Computed values

r2SCAN+rVV10 gives C8H12CoN2O4S in Pmc21 a formation energy from the elements of -0.4 eV/atom.
r2SCAN+U predicts that Y2VO5 in C2/c has a single-axis rms displacement u_rms (Y, 0 K) of 0.037 Å, a single-axis rms displacement u_rms (V, 0 K) of 0.040 Å and a single-axis rms displacement u_rms (O, 0 K) of 0.060 Å.
r2SCAN+U predicts that Ni2MnTi3(PO4)6 in R3 (at 300 K) has a 50% quantile of the κL-weighted phonon frequency distribution for a 100 nm grain size of 70 1/cm and a 90% quantile of the κL-weighted phonon frequency distribution for a 100 nm grain size of 195 1/cm.
r2SCAN+rVV10 gives TiInBa2S5 in Cmc21 a phonon contribution to the Helmholtz free energy (T = 50 K) of 33 meV/atom, a phonon contribution to the Helmholtz free energy (T = 100 K) of 29 meV/atom, a phonon contribution to the Helmholtz free energy (T = 200 K) of 9 meV/atom, a phonon contribution to the Helmholtz free energy (T = 298 K) of -20 meV/atom, a phonon contribution to the Helmholtz free energy (T = 600 K) of -154 meV/atom and a phonon contribution to the Helmholtz free energy (T = 1000 K) of -390 meV/atom.
r2SCAN meta-GGA gives SnSrGeO5 in C2/c a phonon contribution to the Helmholtz free energy (T = 50 K) of 67 meV/atom, a phonon contribution to the Helmholtz free energy (T = 100 K) of 66 meV/atom, a phonon contribution to the Helmholtz free energy (T = 200 K) of 56 meV/atom, a phonon contribution to the Helmholtz free energy (T = 298 K) of 38 meV/atom, a phonon contribution to the Helmholtz free energy (T = 600 K) of -50 meV/atom and a phonon contribution to the Helmholtz free energy (T = 1000 K) of -223 meV/atom.
r2SCAN meta-GGA predicts that zinc-blende BeSe in F-43m has an elastic modulus c11 of 135 GPa, an elastic modulus c12 of 52.4 GPa and an elastic modulus c44 of 70.7 GPa.
r2SCAN and HSE06 gives TaEuO4 in C2/c an electronic dielectric constant of 4.23, an ionic contribution to the dielectric constant of 14.6, a refr. index of 2.06, a birefringence of 0.100, a below-gap reflectance of 0.120 and an optical polarizability of 9.45 Å³ per formula unit.
r2SCAN meta-GGA predicts that TiAl3-type InPd3 has a ħω_ph at 50% of cumulative ρ(77 K) of 13 meV.